Calculated properties

Formula, Case, Functional, Wiberg bond index of the W–O bond to the leaving group, Intrinsic atomic orbital partial charge on the central tungsten atom [e], Leaving O atom charge (IAO) [e]
second saddle point on the path by which F⁻ cleaves the W–O bond of the WO3 model compound WO2(OH)-OWO2OH in water, "1 further explicit water, etchant at 1 mol/L, a path on which the metal first binds the new group; at this point: W-O forms, W-O breaks and H transfer", ωB97M-V/SMD//B3LYP-D4, 0.11, 2.09, -0.77